HSE06 predicts that orthorhombic RaGeSi₅N₈ (Pmn2₁) has a computed band gap Eg of 4.64 eV.

r2SCAN+U gives triclinic InMn₂SbO₆ (P1) a mean atomic volume of 12.5 Å3/atom.

r2SCAN+rVV10 gives tetragonal SnGe₂As₄ (I-4) a net magnetization of 0.00 Bohr magnetons per atom.

r²SCAN predicts that a neutral In vacancy in In2Ti2Ta2N3 (R-3m) (In-rich) has an energy of formation of 0.69 eV.

r2SCAN+rVV10 gives monoclinic CrCuO₄ (P2₁/c) (remark: the magnetic order is undecided) a maximum magnetic moment on an individual atom of 0.69 μ_B, a μ_0M_s of 0.16 T and an energetic preference for ferromagnetism over the lowest-lying alternative ordering of 1 meV per magnetic atom.

r2SCAN+rVV10 predicts that monoclinic Bi₂S (P2/m) has a mean atomic volume of 30.6 Å3/atom.

r²SCAN predicts that tetragonal RuSc₂Te₂(1 0 1) surface (I-42d) has a workfunction of 3.35 eV.

r²SCAN gives tetragonal GaPt₄Mn₃ (I4/mmm) a net magnetization of 0.00 Bohr magnetons per atom.

r²SCAN gives trigonal Ta₃Ti₁₇LiC₁₄O₁₀(0001) surface (P-3m1) a workfunction of 4.21 eV.

As measured, ThC (cubic, Fm-3m) has a density of 10.6 g/cm³ (298 K). GGA-PBEsol gives hexagonal ThC (P6₃/mmc) a theoretical density of 11.00 g/cm3, an energy relative to the most stable decomposition products of 140 meV per atom and a total density of states (TDOS) at EF of 0.63 per eV per atom.

r²SCAN predicts that rhombohedral MgCN₂ (R-3m) has a net magnetization of 0.00 Bohr magnetons per atom.

r2SCAN+rVV10 predicts that triclinic Ta₂SiTe₄ (P-1) has a formation energy of -0.45 eV atom⁻¹.

r²SCAN gives trigonal In₁₃Cd₂Ag₃Ni₆ (P3m1) a bulk elastic modulus of 88 GPa.

r2SCAN+rVV10 predicts that rhombohedral PdBa₂Si (R3m) has a net magnetization of 0.00 Bohr magnetons per atom.

r²SCAN gives tetragonal YCa₄O₅ (I4/mmm) a formation energy of -3.17 eV atom⁻¹.

r²SCAN predicts that BaCu2SiTe4 (P3121) has a G-modulus of 22 GPa and a modulus of elasticity of 57 GPa.